When Zr substituting for Al at the Σ5 (210)[001] symmetric tilt grain boundary in CsCl-type NiAl (GB area per Zr atom 0.37 nm², pulled perpendicular to the GB at 0 K with Poisson contraction suppressed, GBs spaced 14 Å apart in a 88-site bicrystal of minimum transverse size 5.7 Å) is calculated with GGA-PBEsol (remark: not checked against measurements; too small to tell from the scatter between runs), the change in the ideal tensile strength from the clean boundary's is -2.6 %. We ran GGA-PBEsol on S substituting for Cu at the Σ9 (221)[1-10] symmetric tilt grain boundary in fcc Cu (one S atom per 0.39 nm² of boundary, pulled along its normal at 0 K with the lateral lattice held, 80-site bicrystal 5.1 Å across at its narrowest with boundaries 12 Å apart) (remark: not checked against measurements) and found that its change in the ideal tensile strength from the clean boundary's is -19.3 %.